Simulation summary

We ran MACE-MPA-0 (machine-learned potential) on BeHgCdS₃ (No. 44) and found that its formation energy per atom is -0.52 eV per atom.
When HfTi₂PdNi₃P₄ (No. 6) (external pressure of 6 GPa) is calculated with optB88-vdW, the density of electronic states g(E) within roughly 0.4 eV on either side of the Fermi level is 0.371 states/eV per atom.
We ran r²SCAN+rVV10 on WCo₄Al₅ (No. 123) and found that its cell volume per atom is 12.0 Å³/atom.
We ran r²SCAN+D3(BJ) on TaMo₃Se₈ (No. 187) (-1.6% equibiaxial strain in (0001)) and found that its ε⊥ (normal to the (0001) plane) is 0.646 %.
When BiSc3O6 (R-3) is calculated with LDA, the electron effective mass is 1.79 mₑ.
We ran mBEEF on C₁₈H₁₂N₂O₂ (No. 5) and found that its computed direct band gap is 3.082 eV.
We ran LDA on MgLa3Fe (Pm-3m) and found that its density of electronic states g(E) within roughly 0.2 eV on either side of the Fermi level is 1.088 states/eV per atom.
When MnFeCo₆ (No. 65) is calculated with MEAM (force field), the lowest Γ-point phonon frequency excluding acoustic modes (imaginary reported as negative) is 114.0 cm-1.
We ran M06-SX on CuInSi₂O₆ (No. 146) (+0.5% equibiaxial strain in (0001)) and found that its computed direct band gap is 3.170 eV.
When Na2ScRuO6 (P4/mmm) (P4/mmm order with 33% unlike pairs) is calculated with rev-vdW-DF2, the density of electronic states g(E) within roughly 0.4 eV on either side of the Fermi level is 0.625 states/eV per atom, the spin polarization near the Fermi level is 12.16 % and the largest local magnetic moment (spin contribution) is 0.200 Bohr magnetons.
We ran HSE06 on Al2AsSb (R3m) (on the lattice of Ga2AsSb) and found that its computed direct band gap is 1.397 eV.
We ran r2SCAN on caesium uranyl chloride (Cs₂UO₂Cl₄) (No. 12) (+1.5% equibiaxial strain in (001)) (remark: doubtful) and found that its mh* (harmonic average over directions) is 5.930 mₑ.